DFT results

Crystal	Space group	Method	Mean electron effective mass [m_e]
1T-platinum disulfide	-	LMBJ	0.39
rhombohedral CsClF2	R-3m	WC	1.62